TiSn<sub>2</sub>SiO<sub>8</sub> in C2/m, no. 12; GGA-PBE; ΔE<sub>f</sub> -2.15 eV atom⁻¹
Sc2GaN3 in P-3m1, -2.25% biaxial strain in the (0001) plane; MACE-MPA-0 (machine-learned potential); volume 10.5 Å³/atom
Cd2Bi in P6/mmm, on the lattice of In2Bi; GGA-PBE; avg. Fermi velocity v<sub>F</sub> 8.301 10⁵ m/s
NbSSe in P-6m2, no. 187; PBE+D3(BJ); volume 19.9 Å³/atom
ordered Ga<sub>0.2</sub>Al<sub>0.8</sub>As in Imm2, no. 44, +1% uniaxial strain along [001], other dimensions held; LDA; average nearest-neighbor distance 2.448 Å; smallest first-neighbour distance of aluminum 2.451 Å; longest Al–neighbour distance in the first coordination sphere 2.452 Å
Al4TeSeS2 in P3m1, at 3 GPa; rVV10; lowest q = 0 optical phonon frequency ν<sub>opt</sub> (minus sign if imaginary) 34.23 cm⁻¹
Co2NiSi6 in I4/mmm, +2% biaxial strain in the (001) plane, other dimensions held; GGA-PBEsol; DOS within ~0.2 eV of E<sub>F</sub> 0.262 states/eV per atom; strain energy 12.07 meV/atom; half-trace of the in-plane stress tensor (compression negative) 7.371 GPa
GeNiSi in F-43m, no. 216; GGA-PBEsol; volumetric mass density 6.218 g/cm³; average nearest-neighbor distance 2.400 Å; a-axis lattice constant 5.543 Å; average distance from the Ge site to its 4 nearest neighbors 2.400 Å
cubic CsPbCl3 in Pm-3m, at 2 GPa; HSE06@PBE; computed electronic band gap 2.39 eV
PbSnSe<sub>3</sub>, nanosheet, +2.4% uniaxial strain in its plane, at right angles to a shortest lattice vector; rev-vdW-DF2; DOS within ~0.2 eV of E<sub>F</sub> 0.376 states/eV per atom; strain energy 2.395 meV/atom; uniaxial stress (tension positive) 1.131 N/m
YAlN<sub>2</sub> in P4/mmm, no. 123; PBE+D2; volume 12.2 Å³/atom
SnO<sub>2</sub> in Fddd, no. 70; PBE+D3 (remark: doubtful); directionally averaged hole effective mass (harmonic mean) 3.328 m0